Calculated properties

Task: estimate the r2SCAN result for the (10-14) surface of BaSr2PbF8 (space group R-3m).
Answer: surface energy 0.35 J m-2

Task: estimate the r²SCAN+rVV10 result for the (10-10) surface of Cs4BaCl6 (space group R-3c).
Answer: surface energy 0.26 J m-2

Task: estimate the r2SCAN result for SrRhPtSn2(001) (space group P4/nmm, No. 129).
Answer: surface energy 1.04 J m-2

Q: What does r2SCAN give for AlB2-type BaGa2(10-12) (space group P6/mmm, No. 191)?
A: The surface energy is 0.80 J m-2.

Task: estimate the r2SCAN result for the (10-1) surface of Cu8Mg4Ge4Te15S (space group Cm) (remark: may be polar).
Answer: surface energy 0.42 J m-2

Task: estimate the r2SCAN result for Zr3TiSn4O12(021) (space group Pm, No. 6).
Answer: surface energy 0.65 J m-2

Q: What does r2SCAN give for the (102) surface of NiPdAl2 (space group P4/mmm) (no spin)?
A: The surface energy is 1.53 J m-2.

Task: estimate the r2SCAN result for Hf2CuGe4(151) (space group Cmcm, No. 63).
Answer: surface energy 1.48 J m-2

Q: What does r²SCAN+rVV10 give for Cd2SnSiAs4(102) (space group I-4, No. 82)?
A: The surface energy is 0.74 J m-2.

Q: What does r²SCAN+rVV10 give for Tl2Hg5Te8(110) (space group I-4m2, No. 119)?
A: The surface energy is 0.38 J m-2.

Q: What does r2SCAN give for Pt2PdSi(110) (space group Cmcm, No. 63)?
A: The surface energy is 1.63 J m-2.

Q: What does r2SCAN give for W11Al4(111) (space group P42/mnm, No. 136)?
A: The surface energy is 3.09 J m-2.

Q: What does r2SCAN give for YCuSi2(111) (space group Cmcm, No. 63)?
A: The surface energy is 1.08 J m-2.

Task: estimate the r²SCAN+rVV10 result for the (100) surface of Zn8TeSe7 (space group F-43m).
Answer: surface energy 0.68 J m-2

Q: What does r2SCAN give for Sc5Ge4(001) (space group Pnma, No. 62) (remark: perhaps lowered by a distortion)?
A: The surface energy is 1.33 J m-2.

Task: estimate the r2SCAN result for Pb3ZnNb2O9(11-1) (space group Cm, No. 8).
Answer: surface energy 0.74 J m-2

Task: estimate the r2SCAN result for Y2CdGe2(110) (space group P4/mbm, No. 127).
Answer: surface energy 1.22 J m-2

Task: estimate the r2SCAN result for HfZrO(110) (space group P21/c, No. 14).
Answer: surface energy 2.10 J m-2

Task: estimate the r2SCAN result for the (110) surface of pyrochlore Lu2Ti2O7 (space group Fd-3m).
Answer: surface energy 1.34 J m-2

Q: What does r2SCAN give for IrGe(001) (space group Pnma, No. 62)?
A: The surface energy is 1.61 J m-2.

Task: estimate the r2SCAN result for ThRh2Si2(116) (space group I4/mmm, No. 139).
Answer: surface energy 1.71 J m-2

Q: What does r2SCAN give for Ti2Ge(001) (space group I4/mcm, No. 140)?
A: The surface energy is 2.11 J m-2.

Task: estimate the r2SCAN result for the (11-1) surface of PtIr7N16 (space group P1).
Answer: surface energy 0.98 J m-2

Task: estimate the r2SCAN result for LiSc4Pt3(112) (space group I4/mmm, No. 139).
Answer: surface energy 1.42 J m-2